First-principles data

r2SCAN meta-GGA predicts that Mn2FeAs in F-43m (remark: doubtful) has a density of states N(E) averaged over approximately EF ± 0.4 eV of 0.504 states/eV per atom, a spin polarization ratio near the Fermi energy of 77.52 % and a highest spin moment of any atom of 3.009 μB.